crystal	symmetry	functional	smallest first-neighbour distance of lanthanum [angstrom]	maximum first-shell La–neighbour separation r$_{max}$ [angstrom]
LaAuS2	P21/m	DFT-PBEsol	2.861	2.883